{"compound": "2H-WS2", "space_group": "P63/mmc", "system": "C on W's site", "method": "r2SCAN+rVV10", "net atomic charge of C from Bader analysis, defect charge state 0 [e]": -0.58, "net atomic charge of C from Bader analysis, defect charge state -1 [e]": -0.57}